Simulation summary

Crystal; System; Method; Remark; h_S above the clean-surface top atomic plane [angstrom]; S–Al nearest-neighbour distance [angstrom]; S–Ru nearest-neighbour distance [angstrom]; Bader charge of the sulfur atom [e]
TS for S penetration into the Al/Ru-terminated RuAl(110) surface; θ_S = 1.3 atoms/nm², between the lowest energy minima in the depth ranges 0–2.15 Å and 2.15–4.3 Å; rev-vdW-DF2; the saddle leads to a state with a displaced host atom; -2.24; 2.09; 2.17; -1.05